{"compound": "tetragonal La2AlTe", "space_group": "P4/mmm", "method": "r2SCAN", "mean atomic volume [A^3/atom]": 33.8}
{"compound": "NaMgSb", "space_group": "F-43m", "method": "HSE06", "calculated direct gap Eg,dir [eV]": 1.772}
{"compound": "orthorhombic Ti3Fe6In2Ga", "space_group": "Immm", "method": "PET-OMat-S (machine-learned potential)", "shear modulus (VRH average) [GPa]": 75.38, "Hill Young's modulus EH [GPa]": 189.8, "maximum zone-centre vibrational frequency of the computational cell [1/cm]": 259.5, "mixing energy relative to TiFe2In and TiFe2Ga in the Fm-3m structure [meV per atom]": 9.682, "Voigt-Reuss-Hill Poisson ratio ν_VRH": 0.259, "longitudinal wave speed cL in a polycrystal [km s⁻¹]": 5.401}
{"compound": "monoclinic MgAuGaSe3", "space_group": "Cm", "method": "HSE06", "calculated bandgap [eV]": 0.71}
{"compound": "monoclinic Ba2CN2BrCl", "space_group": "Cm", "method": "PBEsol", "vt (polycrystal) [km s⁻¹]": 1.661, "θD^el [K]": 190.7}
{"compound": "hexagonal molybdenum(IV) telluride", "system": "uniaxial strain ε = -0.5% along [11-20]", "method": "PBEsol+DMFT", "largest persistent d-electron local moment in the paramagnet [μB]": 0.000, "maximum short-time (τ = 0) d-shell moment [μB]": 1.786}
{"compound": "tetragonal SrCa2LiN", "space_group": "P4/mmm", "method": "PBEsol", "elastic tensor component C33 [GPa]": 66.58, "elastic tensor component C44 [GPa]": 21.99, "direction-averaged ωp [eV]": 3.286, "ωp (basal plane) [eV]": 3.227, "ωp ∥ c [eV]": 3.402, "direction-averaged ρλ [10⁻¹⁶ Ω m²]": 17.77}
{"compound": "tetragonal NaAgCdSnO4", "space_group": "I-4", "method": "SevenNet-l3i5 (machine-learned potential)", "elastic tensor component C44 [GPa]": 19.40, "Voigt-Reuss-Hill Poisson ratio ν_VRH": 0.394}
{"compound": "triclinic NaInP2Se3S3", "space_group": "P1", "system": "with the lattice vectors of NaAlP2Se3S3", "method": "r2SCAN+D3(BJ)", "softest optical mode frequency at q = 0 (negative if unstable) [1/cm]": 44.10}
{"compound": "orthorhombic gallium(III) antimonide (GaSb)", "space_group": "Cmc2_1", "method": "MACE-MPA-0 (machine-learned potential)", "mean atomic volume [A^3/atom]": 29.7}
{"compound": "CaMgSe2", "space_group": "P4/mmm", "system": "-1% biaxial strain in the (100) plane", "method": "HSE06", "calculated bandgap [eV]": 2.11}
{"compound": "cubic Mg3HgS4", "space_group": "P-43m", "system": "+3% biaxial (110) strain at constant perpendicular cell length", "method": "PBEsol+D4", "remark": "without LO-TO splitting", "top zone-centre optical mode [1/cm]": 318}
{"compound": "ZrP", "space_group": "Fm-3m", "method": "MS0", "electronic DOS in a window of about ±0.4 eV centered on the Fermi energy [states/eV per atom]": 0.446}
{"compound": "orthorhombic SnSi4Ge3C2", "space_group": "Imm2", "method": "r2SCAN", "mean atomic volume [A^3/atom]": 17.3}
{"compound": "monoclinic Cd2Si2PSbAs2", "space_group": "C2", "method": "vdW-DF-cx", "remark": "doubtful: it includes the strain energy of another functional's geometry", "mixing energy relative to Cd2Si2PAs3 and Cd2Si2PSb3 in the C2 structure [meV per atom]": 6.028}
{"compound": "trigonal CdZn5S4Se2", "space_group": "P3m1", "system": "at p = 2 GPa", "method": "r2SCAN", "dilatation ΔV/V [%]": -2.667}